DFT results

Compound  Space group  Case  Functional  Remark  Result
MgSeTe3Zn3  Cm, no. 8  (010) surface plane, 8.5 Å thick film  r2SCAN meta-GGA  -  calculated minimum vertical band gap 2.517 eV
As2Ni3Sb2  P2_1/c, no. 14  Ag replacing Ni (8-fold site), 1 in every 12 substituted  DFT-LDA  doubtful: it includes the strain energy of another functional's geometry  substitutional energy 1.4 eV
C3N4Nb7  P-6m2, no. 187  B replacing C (site 2 of 2), doped with 11.1% boron  r2SCAN meta-GGA  -  a-axis length 3.002 Å; lattice constant c 20.06 Å; average distance from the dopant site to its 6 nearest neighbors 2.263 Å; ΔV_atom/V_atom 0.516 %
CdHgS4Zn2  Pm, no. 6  -  WC  -  max. Γ phonon freq. (computed cell) 347.5 cm^-1; enthalpy of mixing ΔH_mix from the Amm2 end members HgZn3S4 and HgCd3S4 16.11 meV per atom
Au3Cd2Cu10La6Sn9  C2, no. 5  middle pair  r2SCAN meta-GGA  -  density of states within about 0.4 eV of the Fermi energy 0.400 states/eV per atom
SnSi6Ge5  P1  -  DFT-LDA  doubtful: the gap is so narrow that the bands may be inverted  directional harmonic mean hole mass ⟨1/mh*⟩⁻¹ 0.304 m_0
AuCa3Ge2Sn3  P-62m, no. 189  (10-10) surface plane, 19.6 Å thick film  PET-OMAD-S (machine-learned potential)  -  surface energy γ 0.6 J m⁻²
Ti13Si3  Pmm2  neutral Si vacancy (site 1 of 3), 32-atom cell  r²SCAN+rVV10  -  density of states within about 0.4 eV of the Fermi energy 0.954 states/eV per atom
O16SeSr2TeV4  C2/m, no. 12  -  r2SCAN meta-GGA  -  mean separation ⟨d⟩ between tellurium and its 6 closest neighbors 2.129 Å; mean separation ⟨d⟩ between selenium and its 6 closest neighbors 2.013 Å
Mn3Nb2Pt  R-3m, no. 166  neutral Mn antisite on the Nb site, 24-atom supercell, referenced to the pure elements  HSE06 hybrid DFT  doubtful: it includes the strain energy of another functional's geometry  energy of formation -10.6 eV
AlN2SiTi4  P-6m2, no. 187  -  DFT (PBEsol)  -  elastic constant C33 329.3 GPa; elastic constant C44 147.6 GPa; Poisson's ratio (Voigt–Reuss–Hill average) 0.221; longitudinal wave velocity of the polycrystalline aggregate 8.641 km/s; isotropic aggregate VS 5.172 km/s; θD from the mean sound velocity 735.2 K
Bi2Ge3O9  P6_3/m, no. 176  H replacing O (next to 1 Ge), 1 in every 18 substituted  r2SCAN meta-GGA  -  cell spin magnetic moment 1 μB; max. atomic spin moment ms 0.152 μB